First-principles data

Task: estimate the DD-RSH-CAM result for Ti at an interstitial site in rutile GeO2 (P42/mnm, no. 136).
Answer: nearest-neighbor Ti-O distance (charge state +4) 1.77 Å, nearest-neighbor Ti-O distance (charge state +3) 1.86 Å, nearest-neighbor Ti-O distance (charge state +2) 1.82 Å and nearest-neighbor Ti-O distance (charge state +1) 1.87 Å